BaRa3F8 (space group Pm-3m) | DFT-PBEsol | mean electron effective mass 0.43 m_e
ordered GaP₀.₂₅As₀.₅Sb₀.₂₅ (space group No. 82) | DFT-PBEsol | mean electron effective mass 0.03 m_e
K₄Ca₄BiAs₃ (space group No. 107) | AM05 | mean electron effective mass 0.21 m_e
MgCdGe2P4 (space group I-4) | DFT-PBEsol (remark: doubtful) | mean electron effective mass 0.19 m_e
K2AsOF5 (space group I4mm) | DFT-PBEsol | mean electron effective mass 0.83 m_e
ordered CsMgAs₀.₅Sb₀.₅ (space group No. 99) | N12 | mean electron effective mass 0.15 m_e
Ca₄TeSeF₄ (space group No. 65) | DFT-r2SCAN (remark: doubtful) | mean electron effective mass 1.38 m_e
Al₂Sn₄O₁₁ (space group No. 2) | rVV10 | mean electron effective mass 0.26 m_e
Li₂GaVO₄ (space group No. 82) | DFT-r2SCAN | mean electron effective mass 0.83 m_e
AcLaTl2S4 (space group P2/m) | LAK (remark: doubtful) | mean electron effective mass 1.06 m_e
ZnGa₂O₄ (space group No. 74) | DFT-PBEsol | mean electron effective mass 0.22 m_e
Lu4InGaN6 (space group P2/m) | DFT-r2SCAN (remark: doubtful) | mean electron effective mass 0.36 m_e
Hf₃S₅Se (space group No. 8) | TASK (remark: doubtful) | mean electron effective mass 0.63 m_e
LuNbO₄ (space group No. 14) | r²SCAN+D3(BJ)-ATM (remark: doubtful) | mean electron effective mass 0.70 m_e
In3Al3P5Sb (space group Cm) | DFT-r2SCAN | mean electron effective mass 0.19 m_e
PbZn₃STe₃ (space group No. 160) | HLE17 | mean electron effective mass 0.74 m_e
RaSrSe2 (space group R-3m) | r²SCAN+SOC | mean electron effective mass 0.42 m_e
HfZr3Br8 (space group R3m) | rev-vdW-DF2 | mean electron effective mass 0.57 m_e
LiLa₂AuO₂Te₂ (space group No. 115) | DFT-r2SCAN (remark: doubtful: two programs disagree under PBEsol) | mean electron effective mass 3.02 m_e
Mg2Cd2ZnTe5 (space group R3m) | HLE17 | mean electron effective mass 0.17 m_e
Al₃BSb₃As (space group No. 38) | DFT-r2SCAN | mean electron effective mass 0.15 m_e
Ag2SiS2Te (space group Imm2) | TASK | mean electron effective mass 0.32 m_e
BaInSiH (space group No. 156) | DFT-PBEsol | mean electron effective mass 0.34 m_e
Na₂HOCl (space group No. 11) | DFT-PBEsol | mean electron effective mass 0.42 m_e